Computed values

At the r2SCAN level, the ZrHgS₂ (112̄0) surface (R3̄m, No. 166) (5.4 Å film) shows a conduction band minimum below the vacuum level of 4.6 eV.
At the mBEEF level, a 2D sheet of Sn₂Se₃Te (Pm, No. 6) (1 layer) (remark: doubtful) shows a conduction band minimum below the vacuum level of 5.6 eV.
According to BEEF-vdW, the HgZn₃STe₃ (112̄0) surface (P3m1, No. 156) (10.6 Å film) has a conduction band minimum below the vacuum level of 4.2 eV.
According to r2SCAN, the CsVCl₆ (110) surface (F4̄3m, No. 216) (17.7 Å film) has a conduction band minimum below the vacuum level of 6.4 eV.
According to HSE06, the SnSi₃ (100) surface (Pmmn, No. 59) (12.1 Å film, hydrogen-capped) has a conduction band minimum below the vacuum level of 3.4 eV.
According to HSE06, the GaAl₄P₄As (010) surface (Cm, No. 8) (7.8 Å film) has a conduction band minimum below the vacuum level of 4.1 eV.
According to r2SCAN, the Mg₂Cd₂S₃Te (112̄0) surface (P3m1, No. 156) (4.2 Å film) has a conduction band minimum below the vacuum level of 3.1 eV.
At the PBEsol level, the NaLi₂LaP₂ (112̄0) surface (P3̄m1, No. 164) (10.7 Å film) shows a conduction band minimum below the vacuum level of 2.8 eV.
At the r2SCAN+rVV10 level, a 2D sheet of Ca₂HgI₄ (R3̄m, No. 166) (1 layer) shows a conduction band minimum below the vacuum level of 2.8 eV.
At the HSE06 level, the orthorhombic YVO₃ (100) surface (5.6 Å film) shows a conduction band minimum below the vacuum level of 2.3 eV.
At the r2SCAN level, the Bi₂AsS₂ (010) surface (C2/m, No. 12) (4.0 Å film) shows a conduction band minimum below the vacuum level of 3.8 eV.
At the PBEsol+SOC level, the gadolinium ditelluride (100) surface (P4/nmm, No. 129) (8.8 Å film) shows a conduction band minimum below the vacuum level of 4.6 eV.
According to TM, a 2D sheet of CuBiSeTe (R3̄m, No. 166) (2 layers) has a conduction band minimum below the vacuum level of 4.6 eV.
According to r2SCAN, the InAlPSb (112̄0) surface (P3m1, No. 156) (6.4 Å film) has a conduction band minimum below the vacuum level of 4.3 eV.
According to HSE06, the (010) surface of Mg2Zn3S4Se (Cm) (5.9 Å film) has a conduction band minimum below the vacuum level of 3.0 eV.
According to r2SCAN+D3(BJ), the In₅AlAs₆ (101̄0) surface (P31m, No. 157) (6.4 Å film) has a conduction band minimum below the vacuum level of 4.1 eV.
At the mBEEF level, the KLiCu₂Cl₄ (001) surface (I222, No. 23) (8.0 Å film) (remark: doubtful: the result may owe much to the strain of another method's geometry) shows a conduction band minimum below the vacuum level of 2.8 eV.
According to LDA, the (100) surface of Sr2CdAs2 (Cmc21) (4.4 Å film) has a conduction band minimum below the vacuum level of 2.4 eV.
At the PBEsol level, the (11-20) surface of LuTeH (P-6m2) (5.8 Å film) shows a conduction band minimum below the vacuum level of 3.5 eV.
At the LAK level, the (11-20) surface of Li4BaAs2 (R-3m) (11.1 Å film) shows a conduction band minimum below the vacuum level of 2.4 eV.
According to PBEsol, the (010) surface of SrCa2Te3 (Immm) (12.8 Å film) has a conduction band minimum below the vacuum level of 3.0 eV.
According to HLE17, the HgGeSe (100) surface (Pmn2₁, No. 31) (11.6 Å film) has a conduction band minimum below the vacuum level of 4.9 eV.
According to HSE03, the InGa₃N₂As₂ (112̄0) surface (P3m1, No. 156) (7.2 Å film) has a conduction band minimum below the vacuum level of 4.1 eV.
According to HSE12, a thin film exposing the (010) face of Ca₂PbSnO₆ (about 12 Å thick (on the ordered crystal's own axes), with S for the outermost O) has a conduction band minimum below the vacuum level of 5.3 eV.